At the r2SCAN level, Au₄TiSc₅ (space group #123) shows an electronic DOS at the Fermi energy of 0.68 per eV per atom. According to r²SCAN+rVV10, PtSr₂ (space group #12) has an electronic DOS at the Fermi energy of 0.45 per eV per atom.